## amorphous indium gallium zinc oxide with an atomic ratio of In:Ga:Zn = 2:2:1, O atom (of a hydroxyl; neighbours In at 2.14 Å (which has 6 O), In at 2.15 Å (5 O); H at 0.963 Å; 0.96 Å from the defect) at interstitial H (charge -1; as a hydroxyl; nearest metals In at 2.6 Å, In at 2.6 Å, In at 2.8 Å, Zn at 3.1 Å and In at 3.2 Å)
r2SCAN ΔSCF results
remark: a learned potential made the glass; metals trap two of the electrons, and in HSE06 such forms are almost never as stable as charge +1; includes a lasting rearrangement of the glass; without the cell's charged background, about 0.2 eV higher per unit of positive charge
ΔBE(O 1s) relative to the O mean in the defect-free film: 0.75 eV